Computed values

Crystal, Symmetry, System, Theory, Work function [eV]
Rh4Co, C2/m, "(100) surface, 11.4 Å film", GGA-PBEsol, 4.97
(112̄0)-oriented BaGeAs surface, "P6̄m2, hexagonal", slab thickness = 4.6 Å, GGA-PBEsol, 3.18
(101)-oriented NbRh surface, "P4/mmm, tetragonal", slab thickness = 9.1 Å, GGA-PBEsol, 4.67
PdBr₃, "C2/m, monoclinic", "2D slab, 2 layers thick", rVV10, 6.01
(101̄1)-oriented PtAg₂ surface, "P3̄m1, trigonal", slab thickness = 4.6 Å, r²SCAN, 4.90
(100)-oriented Ba₂Sc₂Sb₂P surface, "I4/mmm, tetragonal", slab thickness = 12.3 Å, r²SCAN, 2.76
(112̄0)-oriented Co₂NiCu surface, "P3m1, trigonal", slab thickness = 6.2 Å, HSE, 4.14
(110)-oriented Hf₅CoZn₄ surface, "P4/mmm, tetragonal", slab thickness = 9.1 Å, DFT-LDA, 3.96